{"formula": "Cd1 Se1 Te1 Zn1", "sg": "P3m1, trigonal", "case": "neutral selenium vacancy, 36-site supercell, all Δμ = 0 relative to the elemental phases", "xc": "DFT (PBE)", "remark": "doubtful", "defect formation enthalpy ΔH_f [eV]": 2.66}